First-principles data

ScCoRuP2 (I-4m2) | r2SCAN | volume: 14 Å3/atom
TiCu6Zn (C2/m) | r2SCAN (remark: metallic, and in good metals electrons carry most of the heat) | K/G: 2.76 | longitudinal sound velocity: 5.21 km/s | shear sound velocity: 2.58 km/s | mean acoustic wave velocity: 2.89 km/s | characteristic Debye temperature Θ: 373 K | minimum phonon thermal conductivity: 1.1 W/m-K
Rb2RuBr4Cl2 (C2/m) | r2SCAN+rVV10 | volume: 30 Å3/atom
Co3AuSi6 (R-3m) | r2SCAN (remark: metallic, and in good metals electrons carry most of the heat) | K/G: 3.52 | longitudinal sound velocity: 5.86 km/s | shear sound velocity: 2.66 km/s | mean acoustic wave velocity: 3.00 km/s | characteristic Debye temperature Θ: 376 K | minimum phonon thermal conductivity: 1.1 W/m-K